DFT results

According to r2SCAN+rVV10, the etch step (*O)3Si(OH) + H2O(g) + H2O(g) → (*O)2Si(OH)2 + *OH + H2O(g) (H2O breaking the Si-O back bond, with a second H2O as the proton's relay) on hydroxylated (101) surface of α-cristobalite SiO₂ with 4.9 single silanol groups nm⁻² (1.63 nm² cell) (remark: not checked against measurements; a better way to the gas may need less) has a desorption energy of the gaseous product of 0.40 eV.